DFT results

Within PBEsol (partly with r²SCAN force constants) + T-matrix and Boltzmann transport, Si on Hf's site in monoclinic HfO2 (space group P21/c) (neutral, Si relaxed off the site, 1e20 defects/cm³) (remark: the same calculation in r2SCAN missed its lab check; the host's anharmonic force constants fit less well than usual; rough, as an atom is too loosely held to be harmonic) is found to have a ⟨τph-def⁻¹⟩ at 1.5 THz (IFC perturbation only) of 20 ns⁻¹, a ⟨τph-def⁻¹⟩ at 2 THz (IFC perturbation only) of 39 ns⁻¹, a ⟨τph-def⁻¹⟩ at 3 THz (IFC perturbation only) of 80 ns⁻¹, a ⟨τph-def⁻¹⟩ at 4 THz (IFC perturbation only) of 91 ns⁻¹, a ⟨τph-def⁻¹⟩ at 6 THz (IFC perturbation only) of 99 ns⁻¹ and a ⟨τph-def⁻¹⟩ at 8 THz (IFC perturbation only) of 140 ns⁻¹.
Within HSE06 (partly with r²SCAN force constants) + T-matrix and Boltzmann transport, B on Ga's site in ZnInGaO4 (space group R3m) (ordered model, neutral, 1e20 defects/cm³) (remark: the same calculation in r2SCAN missed its lab check; the real, disordered material conducts heat much less well) is found to have a ⟨τph-def⁻¹⟩ at 0.5 THz (IFC perturbation only) of 0.021 ns⁻¹, a ⟨τph-def⁻¹⟩ at 1 THz (IFC perturbation only) of 0.25 ns⁻¹, a ⟨τph-def⁻¹⟩ at 1.5 THz (IFC perturbation only) of 1.3 ns⁻¹, a ⟨τph-def⁻¹⟩ at 2 THz (IFC perturbation only) of 6.7 ns⁻¹, a ⟨τph-def⁻¹⟩ at 3 THz (IFC perturbation only) of 58 ns⁻¹ and a ⟨τph-def⁻¹⟩ at 4 THz (IFC perturbation only) of 75 ns⁻¹.
Within PBEsol (partly with r²SCAN force constants) + T-matrix and Boltzmann transport, a Cu_C center in beta-silicon carbide (charge +3, Cu relaxed off the site, like an interstitial beside a vacancy, no free-carrier scattering, 1e20 defects/cm³) (remark: the same calculation in r2SCAN missed its lab check on dopants that give free carriers; the defect's scattering is probably a little low; from a small supercell, whose images affect the defect strongly) is found to have a ⟨τph-def⁻¹⟩ at 2 THz (IFC perturbation only) of 0.56 ns⁻¹, a ⟨τph-def⁻¹⟩ at 3 THz (IFC perturbation only) of 4.1 ns⁻¹, a ⟨τph-def⁻¹⟩ at 4 THz (IFC perturbation only) of 27 ns⁻¹, a ⟨τph-def⁻¹⟩ at 6 THz (IFC perturbation only) of 230 ns⁻¹, a ⟨τph-def⁻¹⟩ at 8 THz (IFC perturbation only) of 150 ns⁻¹ and a ⟨τph-def⁻¹⟩ at 12 THz (IFC perturbation only) of 130 ns⁻¹.
Within HSE06 (partly with r²SCAN force constants) + T-matrix and Boltzmann transport, a C_Mg center in rock-salt magnesium oxide (charge -2, 2 unpaired electrons, C relaxed off the site, like an interstitial beside a vacancy, no free-carrier scattering, 1e20 defects/cm³) (remark: the same calculation in r2SCAN missed its lab check on dopants that give free carriers; the defect's scattering is probably a little low; leaves out scattering by the defect's spin or reorientation) is found to have a ⟨τph-def⁻¹⟩ at 2 THz (IFC perturbation only) of 29 ns⁻¹, a ⟨τph-def⁻¹⟩ at 3 THz (IFC perturbation only) of 400 ns⁻¹, a ⟨τph-def⁻¹⟩ at 4 THz (IFC perturbation only) of 220 ns⁻¹, a ⟨τph-def⁻¹⟩ at 6 THz (IFC perturbation only) of 290 ns⁻¹, a ⟨τph-def⁻¹⟩ at 8 THz (IFC perturbation only) of 260 ns⁻¹ and a ⟨τph-def⁻¹⟩ at 12 THz (IFC perturbation only) of 270 ns⁻¹.
An Y_C center in diamond (carbon) (neutral, 1 unpaired electron, 1e20 defects/cm³) was studied in HSE06 (partly with r²SCAN force constants) + T-matrix and Boltzmann transport (remark: the same calculation in r2SCAN missed its lab check; leaves out scattering by the defect's spin or reorientation; from a small supercell, whose images affect the defect strongly; rough, as an atom is too loosely held to be harmonic), where its ⟨τph-def⁻¹⟩ at 4 THz (IFC perturbation only) equals 35 ns⁻¹, its ⟨τph-def⁻¹⟩ at 6 THz (IFC perturbation only) equals 52 ns⁻¹, its ⟨τph-def⁻¹⟩ at 8 THz (IFC perturbation only) equals 350 ns⁻¹, its ⟨τph-def⁻¹⟩ at 12 THz (IFC perturbation only) equals 210 ns⁻¹, its ⟨τph-def⁻¹⟩ at 16 THz (IFC perturbation only) equals 180 ns⁻¹ and its ⟨τph-def⁻¹⟩ at 24 THz (IFC perturbation only) equals 140 ns⁻¹.
Within r²SCAN + T-matrix and Boltzmann transport, a S_O center in wurtzite zinc oxide (space group P6₃mc, No. 186) (neutral, 1e20 defects/cm³) (remark: this method missed its lab check; the longest shear waves are probably too slow) is found to have a ⟨τph-def⁻¹⟩ at 0.5 THz (IFC perturbation only) of 0.0098 ns⁻¹ and a ⟨τph-def⁻¹⟩ at 1 THz (IFC perturbation only) of 0.13 ns⁻¹.
An Au_Al center in wurtzite aluminum nitride (charge +1, 3 unpaired electrons, no free-carrier scattering, 1e20 defects/cm³) was studied in r²SCAN + T-matrix and Boltzmann transport (remark: this method missed its lab check on dopants that give free carriers; the defect's scattering is probably a little low; leaves out scattering by the defect's spin or reorientation), where its ⟨τph-def⁻¹⟩ at 2 THz (IFC perturbation only) equals 0.46 ns⁻¹, its ⟨τph-def⁻¹⟩ at 3 THz (IFC perturbation only) equals 2.9 ns⁻¹, its ⟨τph-def⁻¹⟩ at 4 THz (IFC perturbation only) equals 15 ns⁻¹, its ⟨τph-def⁻¹⟩ at 6 THz (IFC perturbation only) equals 210 ns⁻¹, its ⟨τph-def⁻¹⟩ at 8 THz (IFC perturbation only) equals 100 ns⁻¹ and its ⟨τph-def⁻¹⟩ at 12 THz (IFC perturbation only) equals 96 ns⁻¹.
Within PBEsol (partly with r²SCAN force constants) + T-matrix and Boltzmann transport, a H_P center in zinc-blende gallium phosphide (neutral, H relaxed off the site, like an interstitial beside a vacancy, 1e20 defects/cm³) (remark: the same calculation in r2SCAN missed its lab check) is found to have a ⟨τph-def⁻¹⟩ at 0.5 THz (IFC perturbation only) of 0.043 ns⁻¹, a ⟨τph-def⁻¹⟩ at 1 THz (IFC perturbation only) of 0.92 ns⁻¹, a ⟨τph-def⁻¹⟩ at 1.5 THz (IFC perturbation only) of 9.5 ns⁻¹, a ⟨τph-def⁻¹⟩ at 2 THz (IFC perturbation only) of 100 ns⁻¹ and a ⟨τph-def⁻¹⟩ at 3 THz (IFC perturbation only) of 82 ns⁻¹.
Within r²SCAN + T-matrix and Boltzmann transport, a Sb_Ga center in alpha-gallium oxide (space group R3̄c, No. 167) (neutral, 1e20 defects/cm³) (remark: this method missed its lab check) is found to have a ⟨τph-def⁻¹⟩ at 1.5 THz (IFC perturbation only) of 0.99 ns⁻¹, a ⟨τph-def⁻¹⟩ at 2 THz (IFC perturbation only) of 3.3 ns⁻¹, a ⟨τph-def⁻¹⟩ at 3 THz (IFC perturbation only) of 25 ns⁻¹, a ⟨τph-def⁻¹⟩ at 4 THz (IFC perturbation only) of 90 ns⁻¹, a ⟨τph-def⁻¹⟩ at 6 THz (IFC perturbation only) of 40 ns⁻¹ and a ⟨τph-def⁻¹⟩ at 8 THz (IFC perturbation only) of 88 ns⁻¹.
A Sb_Si center in diamond cubic silicon (charge +1, no free-carrier scattering, 1e20 defects/cm³) was studied in PBEsol (partly with r²SCAN force constants) + T-matrix and Boltzmann transport (remark: the same calculation in r2SCAN missed its lab check on dopants that give free carriers), where its ⟨τph-def⁻¹⟩ at 1 THz (IFC perturbation only) equals 0.0040 ns⁻¹, its ⟨τph-def⁻¹⟩ at 1.5 THz (IFC perturbation only) equals 0.026 ns⁻¹, its ⟨τph-def⁻¹⟩ at 2 THz (IFC perturbation only) equals 0.12 ns⁻¹, its ⟨τph-def⁻¹⟩ at 3 THz (IFC perturbation only) equals 3.7 ns⁻¹, its ⟨τph-def⁻¹⟩ at 4 THz (IFC perturbation only) equals 25 ns⁻¹ and its ⟨τph-def⁻¹⟩ at 6 THz (IFC perturbation only) equals 13 ns⁻¹.
A Se_As center in zinc-blende boron arsenide (charge +1, no free-carrier scattering, 1e20 defects/cm³) was studied in HSE06 (partly with r²SCAN force constants) + T-matrix and Boltzmann transport (remark: the same calculation in r2SCAN missed its lab check on dopants that give free carriers), where its ⟨τph-def⁻¹⟩ at 1.5 THz (IFC perturbation only) equals 0.0056 ns⁻¹, its ⟨τph-def⁻¹⟩ at 2 THz (IFC perturbation only) equals 0.017 ns⁻¹, its ⟨τph-def⁻¹⟩ at 3 THz (IFC perturbation only) equals 0.088 ns⁻¹, its ⟨τph-def⁻¹⟩ at 4 THz (IFC perturbation only) equals 0.41 ns⁻¹, its ⟨τph-def⁻¹⟩ at 6 THz (IFC perturbation only) equals 1.8 ns⁻¹ and its ⟨τph-def⁻¹⟩ at 8 THz (IFC perturbation only) equals 5.7 ns⁻¹.
A Ni_Sn center in rutile tin dioxide (space group P4₂/mnm, No. 136) (neutral, 1e20 defects/cm³) was studied in r²SCAN + T-matrix and Boltzmann transport (remark: this method missed its lab check), where its ⟨τph-def⁻¹⟩ at 1.5 THz (IFC perturbation only) equals 0.35 ns⁻¹, its ⟨τph-def⁻¹⟩ at 2 THz (IFC perturbation only) equals 1.1 ns⁻¹, its ⟨τph-def⁻¹⟩ at 3 THz (IFC perturbation only) equals 18 ns⁻¹, its ⟨τph-def⁻¹⟩ at 4 THz (IFC perturbation only) equals 52 ns⁻¹, its ⟨τph-def⁻¹⟩ at 6 THz (IFC perturbation only) equals 60 ns⁻¹ and its ⟨τph-def⁻¹⟩ at 8 THz (IFC perturbation only) equals 77 ns⁻¹.